Task: estimate the LDA result for HgCdSSe [P3m1].
Answer: wavenumber of the lowest-lying optical phonon at the Brillouin zone centre (negative if imaginary) 27.60 cm-1